| Formula | Space group | Case | Functional | Density of states within about 0.2 eV of the Fermi level [states/eV per atom] | Energy relative to the unstrained cell [meV/atom] | Mean in-plane stress, positive in tension [GPa] |
|---|---|---|---|---|---|---|
| Nb4P5 | I4/m | +1% (001) biaxial strain, out-of-plane dimension fixed | DFT (PBEsol) | 0.534 | 3.272 | 3.503 |